DFT results

[ωB97M-V/SMD//B3LYP-D4 with 12 explicit outer waters plus a DLPNO-CCSD(T) correction found without them] ligand exchange [TaO(OH)₃(H₂O)₂] + C₂H₄O₃ → [Ta(C₂H₂O₃)(OH)₃(H₂O)] + 2 H₂O in water, ligand, in any protonation state: glycolate (remark: not checked against measurements, and ωB97M-V/SMD's mean absolute error on binding constants is 1.8 log units): log10 equilibrium constant (25 °C) = 3.0
[ωB97M-V/SMD//B3LYP-D4 with no outer waters] aqueous equilibrium [WO2(O2)(OH)]⁻ + H2O2 ⇌ [WO(O2)2(OH)(H2O)]⁻, ligand, in any protonation state: peroxide (remark: not checked against measurements, and ωB97M-V/SMD's mean absolute error on binding constants is 8.1 log units): log10 equilibrium constant (25 °C) = 5.1, ΔG°_rxn(25 °C) = -29.3 kJ/mol
[LC-ωPBE-D3(BJ)/SMD//B3LYP-D4 with no outer waters] complexation of aqueous [RuO₂F(OH)(H₂O)] by HF to form [RuO₂F₂(H₂O)] with loss of H₂O (remark: not checked against measurements, and ωB97M-V/SMD's mean absolute error on binding constants is 8.1 log units): log10 equilibrium constant (25 °C) = 0.1
[DLPNO-CCSD(T)/CBS//B3LYP-D4 plus ωB97M-V/SMD solvation with no outer waters] exchange reaction HF + [BF(OH)₃]⁻ ⇌ H₂O + [BF₂(OH)₂]⁻ in aq. solution (remark: not checked against measurements, and ωB97M-V/SMD's mean absolute error on binding constants is 8.1 log units): log10 equilibrium constant (25 °C) = 9.1